compound  space group  case  method  remark  result  expt.
Ag$_7$Cu  Fm-3m  same cell size and shape as Pt$_7$Cu  HSE06  -  calculated E$_g$ 0.00 eV  -
Ga2Al3P5  R3m  -  r2SCAN0  -  calculated E$_g$ 3.06 eV  -
Ag$_5$Sn  R32  -  PET-MAD-S 1.6 (machine-learned potential)  -  heat of formation 0.01 eV atom⁻¹  -
AuMg$_2$AlTe$_4$  I-42m  at 1.5 gigapascals  PBEsol  -  minimum optical phonon frequency ω$_{min}$ at the Γ point (imaginary modes negative) 21.59 1/cm  -
CaRhP  P-6m2  -  LDA  doubtful  DOS within ~0.2 eV of E$_F$ 0.699 states/eV per atom  -
NaBaAgSnS$_4$  I-4  at 2 gigapascals  r2SCAN  -  V/N 24.7 Å³/atom  -
Y$_3$As$_2$  R-3m  -  PET-OMat-S (machine-learned potential)  -  minimum optical phonon frequency ω$_{min}$ at the Γ point (imaginary modes negative) 80.04 1/cm  -
Li$_4$HfS$_4$  I-42m  -  r2SCAN  -  minimum optical phonon frequency ω$_{min}$ at the Γ point (imaginary modes negative) 119.8 1/cm  -
Sc$_2$Ti$_4$C$_3$  C2/m  same cell size and shape as Zr$_4$Sc$_2$C$_3$  PBEsol  -  DOS within ~0.2 eV of E$_F$ 0.827 states/eV per atom  -
K2TiRuO6  Fm-3m  -  BLYP  -  heat of formation -2.01 eV atom⁻¹  -
TiSiC2  R3m  -  SOGGA  -  heat of formation -0.05 eV atom⁻¹  -
Li$_2$SrGeS$_4$  I-42m  -  HSE06  -  calculated lowest direct bandgap 3.286 eV  band gap 3.75 eV (tetragonal)